Simulation summary

Q: What does ωB97X-D3(BJ) give for the gas-phase ligand exchange Ti(CH3)2Cp2 + AlH3 → TiH(CH3)2Cp + AlH2Cp?
A: The new Ti–H bond length in the first product is 1.71 angstrom, the Mayer's bond order for the new titanium-hydrogen bond in the first-listed product is 0.95, the charge on Ti in the first product from Hirshfeld population analysis is 0.41 e, the Al-C bond length in the second product (bond formed by the reaction) is 2.23 angstrom, the MBO of the newly formed Al–C bond in product 2 is 1.88 and the Hirshfeld atomic charge of Al in the second reaction product is 0.40 e.